PET-MAD-S 1.6 (machine-learned potential) gives Al$_{4}$N$_{3}$P (space group P3m1) an enthalpy of formation of -1.18 eV per atom. DFT-PBEsol predicts that Cd$_{2}$MgS$_{2}$Te (space group P3m1) has an enthalpy of formation of -0.73 eV per atom. DFT (LDA) gives SbAs$_{3}$Ag$_{4}$Se$_{8}$ (space group R$\bar{3}$m) (remark: doubtful: it includes the strain energy of another functional's geometry) an enthalpy of formation of -0.08 eV per atom. DFT-PBEsol predicts that IrV$_{3}$Zr$_{2}$ (space group P6$_{3}$/mmc) has an enthalpy of formation of -0.42 eV per atom. PET-OMAD-S (machine-learned potential) gives SnGe$_{4}$S$_{2}$Te$_{3}$ (space group R3m) an enthalpy of formation of -0.18 eV per atom. r2SCAN+rVV10 gives NiRuY$_{2}$ (space group Fm$\bar{3}$m) an enthalpy of formation of -0.34 eV per atom. PET-OMat-S (machine-learned potential) predicts that Ni$_{8}$W (space group I4/mmm) has an enthalpy of formation of -0.07 eV per atom. GAM gives AlGa$_{3}$InSb$_{5}$ (space group Cm) (remark: doubtful: it includes the strain energy of another functional's geometry) an enthalpy of formation of -0.01 eV per atom. PET-OMAD-S+D3(BJ) (machine-learned potential) predicts that GaBaLiP$_{2}$ (space group C2/m) has an enthalpy of formation of -0.84 eV per atom. LDA+SOC gives Cd$_{2}$Mg$_{2}$Se$_{3}$Te (space group C2) (remark: doubtful: it includes the strain energy of another functional's geometry) an enthalpy of formation of -0.79 eV per atom. BEEF-vdW gives Ni$_{4}$TiZrHfAs$_{2}$P$_{2}$ (space group Pm) (remark: doubtful: it includes the strain energy of another functional's geometry) an enthalpy of formation of -0.84 eV per atom. DFT-PBEsol gives PbIn$_{5}$Cu$_{4}$Ti$_{6}$ (space group Amm2) an enthalpy of formation of -0.15 eV per atom.